Computed values

Formula  Space group  Method  Result
Sc3Np(BO3)4  C2  r²SCAN  magnitude of the Np spin magnetic moment with spin-orbit coupling 3.38 Bohr magnetons; net spin moment with SOC 3.88 μB per formula unit
Ca2NiIrO6  P21/c  r2SCAN+U  magnitude of the Ni spin magnetic moment with spin-orbit coupling 1.66 Bohr magnetons; magnitude of the Ir spin magnetic moment with spin-orbit coupling 1.04 Bohr magnetons; magnitude of the O spin magnetic moment with spin-orbit coupling 0.17 Bohr magnetons
GdIrH6  R-3m  r²SCAN  magnitude of the Gd spin magnetic moment with spin-orbit coupling 6.89 Bohr magnetons
Ba2CdNpO6  P2_1/c  r²SCAN  magnitude of the Np spin magnetic moment with spin-orbit coupling 0.95 Bohr magnetons
Ba3MnNpS6  R-3c  r2SCAN+rVV10  magnitude of the Mn spin magnetic moment with spin-orbit coupling 4.28 Bohr magnetons; magnitude of the Np spin magnetic moment with spin-orbit coupling 2.81 Bohr magnetons
CaRhSb2  P4/nmm  r²SCAN  magnitude of the Rh spin magnetic moment with spin-orbit coupling 0.27 Bohr magnetons; net spin moment with SOC 0.33 μB per formula unit
RbSnVCl6  P312  r2SCAN+U+rVV10  magnitude of the V spin magnetic moment with spin-orbit coupling 1.79 Bohr magnetons; net spin moment with SOC 2.00 μB per formula unit
VWCr2  F-43m  r²SCAN  magnitude of the V spin magnetic moment with spin-orbit coupling 0.92 Bohr magnetons; magnitude of the W spin magnetic moment with spin-orbit coupling 0.41 Bohr magnetons
LiAcCrH6  P-6m2  r²SCAN  magnitude of the Cr spin magnetic moment with spin-orbit coupling 1.97 Bohr magnetons; net spin moment with SOC 2.71 μB per formula unit
PaU2S6  Immm  r²SCAN  magnitude of the Pa spin magnetic moment with spin-orbit coupling 0.26 Bohr magnetons; magnitude of the U spin magnetic moment with spin-orbit coupling 2.05 Bohr magnetons; net spin moment with SOC 4.67 μB per formula unit
WCr3  Cmcm  r²SCAN  magnitude of the W spin magnetic moment with spin-orbit coupling 0.69 Bohr magnetons; net spin moment with SOC 0.09 μB per formula unit
MnSb2F8  C2/m  r2SCAN+U+rVV10  magnitude of the Mn spin magnetic moment with spin-orbit coupling 4.26 Bohr magnetons
Ag4HfF10  I4/m  r²SCAN  magnitude of the Ag spin magnetic moment with spin-orbit coupling 0.33 Bohr magnetons; net spin moment with SOC 1.94 μB per formula unit
CsRbPuO3  C2/c  r2SCAN+U  magnitude of the Pu spin magnetic moment with spin-orbit coupling 3.20 Bohr magnetons; net spin moment with SOC 3.86 μB per formula unit
TlEu2S3  P-3m1  r2SCAN+rVV10  magnitude of the Eu spin magnetic moment with spin-orbit coupling 6.46 Bohr magnetons
Fe2Pt3Cu2  Cmmm  r²SCAN  magnitude of the Fe spin magnetic moment with spin-orbit coupling 3.27 Bohr magnetons; net spin moment with SOC 7.25 μB per formula unit